Compound  Method  Remark  Electron injection barrier [eV]  Hole injection barrier [eV]
film of rhodium silicide on beryllium telluride (110)  r2SCAN with HSE06 band edges  this method failed a lab check: a barrier's change between two contacts on one III–V crystal; this method failed a lab check: a barrier's change between two nitrides or other such compounds on Si or Ge  1.85  0.555